DFT results

PBEsol gives substitutional vanadium on the molybdenum site in MoLa2O6 in P21/c (substitution level 1/4) a ΔE_sub of 0.8 eV.
r2SCAN+SOC gives Li_Au in SnInAu in P63mc (substitution level 1/8) a ΔE_sub of -0.1 eV.
LDA gives Pt substituting for Ni in MnNiP in P-62m (16.7% Pt) a DOS within ~0.4 eV of EF of 0.704 states/eV per atom, a degree of spin polarisation around EF of -41.71 %, a total spin moment ms of the cell of 13.03 Bohr magnetons and a maximum local spin moment of 2.187 Bohr magnetons.
r2SCAN+D3(BJ) predicts that a two-dimensional crystal of ZrHf2S3Se3 in P31m (thickness of 2 layers) has a cleaving energy of 0.4 J m⁻².
optB86b-vdW predicts that the (001) surface of PuSb in Fm-3m (6.1 Å film) has a DOS within ~0.2 eV of EF of 4.452 states/eV per atom, a degree of spin polarisation around EF of 97.02 % and a maximum local spin moment of 5.102 Bohr magnetons.
PBEsol+DMFT gives a neutral Ag vacancy in Ag2Cr3TaS8 in R-3m (28-atom cell) a largest long-lived d-shell local moment in the paramagnetic state of 3.049 Bohr magnetons and a largest instantaneous d-shell moment m_inst of 3.289 Bohr magnetons.
r²SCAN predicts that Bi_Ti in Ruddlesden–Popper Ti2Sr3O7 (substitution level 1/8) has an a-axis length of 3.940 Å, a lattice constant c of 20.65 Å, an avg. dopant–NN distance (6 neighbors) of 2.150 Å and a lattice volume change on a per-atom basis of 3.482 %.
SOGGA predicts that Zn_Cu in Cu4PtTa in F-43m (substitution level 1/16) has a DOS within ~0.4 eV of EF of 0.410 states/eV per atom.
HSE12s gives V_Sb^0 in Sc4SbTe3 in Cmmm (32 atoms/cell) a DOS within ~0.4 eV of EF of 0.479 states/eV per atom.
HSE06 predicts that a (11-20)-oriented surface of ZnCdMgSe3 in P3m1 (4.2 Å thick film) has a calculated band gap of 3.4 eV.
PBEsol gives Ir substituting for Co (site 1 of 2) in LaYCo2 in C2 (1 in 14) (remark: doubtful: it relaxed to a cell whose proportions differ from the given one's by over 8%) a ΔE_sub of -1.2 eV.
HSE06 predicts that AlAu in P-31m has a DOS within ~0.4 eV of EF of 0.166 states/eV per atom.
r²SCAN gives Se_Sb (site 1 of 3) in Al6P2AsSb3 in P3m1 (substitution level 1/12) an a-axis length of 4.125 Å, a lattice constant c of 20.34 Å, an avg. dopant–NN distance (4 neighbors) of 2.586 Å and a lattice volume change on a per-atom basis of -0.923 %.
HSE06 predicts that BiAg16Ca4Sb3 in P-43m has a DOS within ~0.4 eV of EF of 0.323 states/eV per atom and a mixing enthalpy with respect to F-43m CaAg4Bi and F-43m CaAg4Sb of -0.952 meV/atom.
PBEsol gives Sr3CaIr2Au2In8 in Cm an E_f of -0.5 eV per atom.
r2SCAN+SOC predicts that a (11-20)-oriented surface of In3Te in R-3m (8.2 Å thick film) has a DOS within ~0.2 eV of EF of 0.359 states/eV per atom.
optPBE-vdW predicts that Br substituting for O (site 1 of 3) in a sheet of AsO2 (1 in 16) (remark: doubtful: it includes the strain energy of another functional's geometry) has a ΔE_sub of 0.9 eV.
HSE06 predicts that the (110) surface of Nb5Mn4Ru in P4/mmm (4.3 Å film) (remark: doubtful) has an E_vac − EF of 4.2 eV.
r²SCAN predicts that Bi_Cd in AlCd2AgO4 in I-42m (substitution level 1/8) has an a-axis length of 5.138 Å, a lattice constant c of 8.870 Å, an avg. dopant–NN distance (4 neighbors) of 2.243 Å and a lattice volume change on a per-atom basis of 2.198 %.
PBEsol predicts that Cu_Al^0 (site 2 of 3) in Al5Cu in P-6m2 (Cu-rich limit, 24-atom supercell) has a ΔEf of -0.1 eV.
vdW-DF-cx gives Hf_Sb (site 2 of 2) in a sheet of InBi3Sb2Te9 (substitution level 1/4) (remark: doubtful) an E_vac − EF of 4.6 eV.
PBEsol predicts that H_i^0 in RhNb7 in R-3m (32 atoms/cell) has a DOS within ~0.4 eV of EF of 0.816 states/eV per atom.
vdW-DF-C09 predicts that the (001) surface of Pt2Ni in I41/amd (17.1 Å film) has a net spin moment of 0.5 Bohr magnetons per atom.
r²SCAN predicts that a (11-20)-oriented surface of SnAuAs in P3m1 (7.8 Å thick film) has a DOS within ~0.2 eV of EF of 0.416 states/eV per atom.
r²SCAN predicts that Co_Cr in Cr2Mo in Fd-3m (substitution level 1/16) has an a-axis length of 6.743 Å, an avg. dopant–NN distance (6 neighbors) of 2.414 Å and a lattice volume change on a per-atom basis of -0.633 %.
HSE06 predicts that a (11-20)-oriented surface of CdTlSbBr6 in P312 (10.7 Å thick film) has a conduction band minimum below the vacuum level of 3.5 eV.
PBEsol gives As_Si in Ir3Ca2Si in R-3m (substitution level 1/4) a DOS within ~0.4 eV of EF of 0.656 states/eV per atom.
OFR2 gives Pt4SrBaGeSb3 in I212121 a DOS within ~0.4 eV of EF of 0.482 states/eV per atom.
HSE06 predicts that a (110)-oriented surface of β-TaNO (10.5 Å thick film) has an ionization energy of 6.0 eV.
r2SCAN+D3(BJ) gives Ga8Te4SeS3 in Pm an a-axis length of 6.655 Å, a lattice constant b of 3.862 Å and a lattice constant c of 16.50 Å.
SOGGA gives Cu8FeBe7 in Cmmm (middle impurity pair) (remark: doubtful) an energy of the pair relative to the two isolated defects of -0.029 eV.
MACE-MPA-0 (machine-learned potential) predicts that Sb substituting for Sn (next to 2 Ge and 2 Sn) in Si2GeSn in Pmm2 (1 in 8) has a ΔE_sub of 0.1 eV.